DFT (r2SCAN) gives TlBiFe4O9 in Pmc21 a site magnetic moment (max.) of 3.79 μB, a μ_0M_s of 0.00 T and an E(lowest non-FM order) − E(FM) of -312 meV per magnetic atom.

DFT (r2SCAN) predicts that MgCoCu in Imma has a site magnetic moment (max.) of 1.67 μB, a μ_0M_s of 0.00 T, an absolute spin polarisation at the Fermi level of 0.00 % and an E(lowest non-FM order) − E(FM) of -59 meV per magnetic atom.

r²SCAN+U predicts that NiGeRuO5 in Pnma has a site magnetic moment (max.) of 1.69 μB, a μ_0M_s of 0.00 T and an E(lowest non-FM order) − E(FM) of -47 meV per magnetic atom.

r²SCAN+U predicts that ZnNiGeO4 in P4122 has a site magnetic moment (max.) of 1.70 μB, a μ_0M_s of 0.00 T and an E(lowest non-FM order) − E(FM) of -2.7 meV per magnetic atom.

r²SCAN+U predicts that Gd3TiO6 in I-4m2 (remark: the magnetic order is undecided) has a site magnetic moment (max.) of 6.91 μB, a μ_0M_s of 0.00 T and an E(lowest non-FM order) − E(FM) of -2 meV per magnetic atom.

DFT (r2SCAN) predicts that SrCa4Si2 in Pmc21 has a site magnetic moment (max.) of 0.13 μB, a μ_0M_s of 0.02 T and an absolute spin polarisation at the Fermi level of 30 %.

DFT (r2SCAN) predicts that Mn2Rh3O7(OH) in P21/m has a site magnetic moment (max.) of 2.93 μB, a μ_0M_s of 0.00 T, an absolute spin polarisation at the Fermi level of 0.00 % and an E(lowest non-FM order) − E(FM) of -141 meV per magnetic atom.

r²SCAN+U gives BaSrTiF6 in Imm2 (remark: the magnetic order is undecided) a site magnetic moment (max.) of 1.50 μB, a μ_0M_s of 0.17 T and an E(lowest non-FM order) − E(FM) of 0.0 meV per magnetic atom.

DFT (r2SCAN) predicts that MnFePd2 in Cmmm has a site magnetic moment (max.) of 4.08 μB, a μ_0M_s of 0.00 T, an absolute spin polarisation at the Fermi level of 0.00 % and an E(lowest non-FM order) − E(FM) of -23 meV per magnetic atom.

DFT (r2SCAN) gives Fe4Co3Al14 in P4/mnc (remark: the magnetic order is undecided) a site magnetic moment (max.) of 2.25 μB, a μ_0M_s of 0.38 T, an absolute spin polarisation at the Fermi level of 24 % and an E(lowest non-FM order) − E(FM) of 2.7 meV per magnetic atom.

r²SCAN+U+rVV10 gives barium cuprate in C2 a site magnetic moment (max.) of 0.54 μB, a μ_0M_s of 0.00 T and an E(lowest non-FM order) − E(FM) of -68 meV per magnetic atom.

DFT (r2SCAN) predicts that Nb2ReN3 in P-62m (remark: the magnetic order is undecided) has a site magnetic moment (max.) of 0.18 μB, a μ_0M_s of 0.00 T, an absolute spin polarisation at the Fermi level of 0.00 % and an E(lowest non-FM order) − E(FM) of -1.8 meV per magnetic atom.

r²SCAN+U gives CoPdZrO6 in P-1 a site magnetic moment (max.) of 0.89 μB, a μ_0M_s of 0.00 T and an E(lowest non-FM order) − E(FM) of -3 meV per magnetic atom.

r²SCAN+rVV10 predicts that yttrium monocarbide in C2/m (remark: the magnetic order is undecided) has a site magnetic moment (max.) of 0.03 μB, a μ_0M_s of 0.02 T and an absolute spin polarisation at the Fermi level of 25 %.

r²SCAN+rVV10 gives CoRuWTe6 in Pnma a site magnetic moment (max.) of 0.64 μB, a μ_0M_s of 0.00 T, an absolute spin polarisation at the Fermi level of 0.00 % and an E(lowest non-FM order) − E(FM) of -13 meV per magnetic atom.

r²SCAN+U gives HfTi3O5 in C2/m a site magnetic moment (max.) of 0.96 μB, a μ_0M_s of 0.00 T and an absolute spin polarisation at the Fermi level of 0.00 %.